DFT results

We ran rev-vdW-DF2 on Pt3MoSSe4Te3 in Pm, no. 6 (remark: doubtful: the cell and its end members may not have kept one structure) and found that its energy of mixing from Mo4SSe4Te3 and Pt4SSe4Te3 in the Pm structure is 84.04 meV/atom.